## Ti<sub>8</sub>Al<sub>2</sub>C<sub>3</sub>N<sub>3</sub> (space group #156)
MS-PBEl results
remark: doubtful: it includes the strain energy of another functional's geometry
E<sub>f</sub>: -1.14 eV/atom

## Sc<sub>2</sub>AlB<sub>3</sub>N<sub>6</sub> (space group #157)
vdW-DF3-opt2 results
E<sub>f</sub>: -0.95 eV/atom

## VCr<sub>3</sub>Fe<sub>10</sub> (space group #38)
MACE-MPA-0 (machine-learned potential) results
E<sub>f</sub>: 0.01 eV/atom

## Ca<sub>3</sub>GeN<sub>3</sub> (space group #148)
r2SCAN meta-GGA results
E<sub>f</sub>: -1.01 eV/atom

## Zr2TiS4Se2 (space group Cm), sheet, 1 layer
PET-OMat-S+D3(BJ) (machine-learned potential) results
E<sub>f</sub>: -1.36 eV/atom

## La<sub>3</sub>NiInS<sub>7</sub> (space group #173)
DFT (PBEsol) results
remark: not the ground state
E<sub>f</sub>: -1.56 eV/atom

## LuCuAs2 (space group P4/nmm)
r2SCAN meta-GGA results
E<sub>f</sub>: -0.86 eV/atom

## Ga4Se3S2 (space group C2/m)
HSE06 hybrid DFT results
remark: doubtful: it includes the strain energy of another functional's geometry
E<sub>f</sub>: -0.48 eV/atom

## Hf<sub>3</sub>Sc<sub>3</sub>Ru<sub>4</sub>Ni<sub>2</sub> (space group #139)
vdW-DF2 results
E<sub>f</sub>: -0.72 eV/atom

## CuBS<sub>2</sub> (space group #4)
r2SCAN meta-GGA results
E<sub>f</sub>: -0.40 eV/atom

## Zn12Sb5As3O24 (space group P1)
DFT (PBEsol) results
E<sub>f</sub>: -1.38 eV/atom

## ZrTiV<sub>4</sub>Ge<sub>4</sub> (space group #83)
r²SCAN+rVV10 results
remark: doubtful: it includes the strain energy of another functional's geometry
E<sub>f</sub>: -0.41 eV/atom

## InGa2As2Sb (space group Imm2)
PBEsol+D3(BJ) results
remark: doubtful: it includes the strain energy of another functional's geometry
E<sub>f</sub>: -0.12 eV/atom

## Rb<sub>2</sub>PdSSe (space group #8)
LAK results
remark: doubtful: it includes the strain energy of another functional's geometry
E<sub>f</sub>: -1.08 eV/atom

## Si<sub>5</sub>C<sub>3</sub> (space group #121)
BEEF-vdW results
E<sub>f</sub>: 0.07 eV/atom

## Pt<sub>10</sub>SeS<sub>7</sub> (space group #1)
DFT (PBEsol) results
E<sub>f</sub>: -0.38 eV/atom